Calculated properties

- TlHgVO5 (C2/c, no. 15): DFT-HSE06 calculated least direct gap 2.72 eV, calculated band gap with spin-orbit coupling 2.40 eV, calculated least direct gap with spin-orbit coupling 2.70 eV
- Rb2K2PdO4 (C2/m, no. 12): DFT-HSE06 calculated least direct gap 1.49 eV